First-principles data

1. Fe$_{4}$Co$_{4}$PtNi [Amm2, No. 38]: PET-OMat-S (machine-learned potential) ΔH$_{f}$ -0.02 eV atom⁻¹
2. PtIn$_{2}$, thin film exposing the (101) face, ≈11 Å thick, In → Ga substitution at the outermost In sites: HSE computed bandgap 0.00 eV
3. Ag$_{2}$SiTe$_{3}$ [P2$_{1}$/c, No. 14]: PET-OMAD-S (machine-learned potential) ΔH$_{f}$ -0.01 eV atom⁻¹
4. Pt$_{3}$PdNi$_{4}$(110) surface [P4mm, No. 99], 5.7 Å slab: r²SCAN magnetic moment 0.67 μB/atom